EAM (force field) gives Ru (biaxially strained by +3% in the (10-10) plane, cell otherwise fixed) a lowest optical phonon at the zone centre (negative if imaginary) of 188.1 cm⁻¹.

PET-MAD-S 1.6 (machine-learned potential) predicts that Ga3NPAs in P3m1 has a lowest optical phonon at the zone centre (negative if imaginary) of 67.51 cm⁻¹.

PET-OMat-S (machine-learned potential) gives CdPbTe2 in #156 a lowest optical phonon at the zone centre (negative if imaginary) of 16.91 cm⁻¹.

PBE+D3(BJ) predicts that ReSSe in #164 has a lowest optical phonon at the zone centre (negative if imaginary) of 24.25 cm⁻¹.